Task: estimate the r²SCAN result for the (100) surface of MgSn2O3 (space group Pnma) (ending in O over O and Sn).
Answer: empty surface state depth below EC 0.41 eV and direction-averaged surface stress (tensile positive) 0.6 N/m

Q: What does r²SCAN give for the (1 0 1) orthorhombic SnSr2 surface (space group #62) (terminated by Sn over Sr)?
A: The empty surface state depth below EC is 0.14 eV and the direction-averaged surface stress (tensile positive) is 0.0 N/m.

Task: estimate the r2SCAN+rVV10 result for the (11-20) surface of ZnAlSbTe (space group R3m) (ending in ZnAlSbTe over ZnAlSbTe).
Answer: empty surface state depth below EC 0.27 eV and direction-averaged surface stress (tensile positive) 0.4 N/m

Task: estimate the r²SCAN result for the (10-11) rhombohedral Ba3IrLaO6 surface (space group #167) (terminated by half a layer of Ir over O).
Answer: empty surface state depth below EC 1.78 eV and direction-averaged surface stress (tensile positive) -0.7 N/m

Q: What does r²SCAN give for the (1 1 0) surface plane of sulvanite (Cu3S4V) (terminated by half a layer of Cu over S)?
A: The empty surface state depth below EC is 0.19 eV and the direction-averaged surface stress (tensile positive) is 0.1 N/m.

Q: What does r²SCAN give for the (100) surface of Sr7GeN6 (space group Pbcn) (ending in Sr over Sr and N)?
A: The empty surface state depth below EC is 1.03 eV and the direction-averaged surface stress (tensile positive) is 0.9 N/m.

Q: What does r²SCAN give for the (0 0 1) monoclinic Ca2FeN2 surface (space group #12) (terminated by Fe over N)?
A: The empty surface state depth below EC is 0.12 eV and the direction-averaged surface stress (tensile positive) is 0.2 N/m.

Task: estimate the r²SCAN result for the (10-1) surface of Mg5CdS6 (space group C2/m) (ending in Mg5CdS6 over Mg5CdS6).
Answer: empty surface state depth below EC 0.20 eV and direction-averaged surface stress (tensile positive) 1.7 N/m

Q: What does r²SCAN give for the (0 1 1) surface plane of chalcocyanite (cupric sulfate) (terminated by half a layer of CuO2 over O)?
A: The empty surface state depth below EC is 0.12 eV and the direction-averaged surface stress (tensile positive) is -0.3 N/m.

Q: What does r²SCAN give for the (01-15) rhombohedral AuO2Sc surface (space group #166) (terminated by half a layer of Au over O)?
A: The empty surface state depth below EC is 1.13 eV and the direction-averaged surface stress (tensile positive) is -0.1 N/m.

Q: What does r²SCAN give for the (0 0 1) orthorhombic BaH4Mg surface (space group #63) (terminated by half a layer of H over BaMgH)?
A: The empty surface state depth below EC is 0.12 eV and the direction-averaged surface stress (tensile positive) is 0.1 N/m.

Task: estimate the r²SCAN result for the (1 0 0) monoclinic ordered ZnSiAs1.5P0.5 surface (space group #5) (terminated by half a layer of As over ZnSi).
Answer: empty surface state depth below EC 0.58 eV and direction-averaged surface stress (tensile positive) 1.2 N/m

Q: What does r²SCAN give for the (10-10) hexagonal MgMoN2 surface (space group #194) (terminated by Mo (out of MoN2) over 2 N (out of MoN2) and 2 Mg)?
A: The empty surface state depth below EC is 1.05 eV and the direction-averaged surface stress (tensile positive) is 3.5 N/m.